Calculated properties

Ge2Nb2O7 (space group P21, #4)
functional: hybrid DFT (HSE06)
calculated band gap: 2.70 eV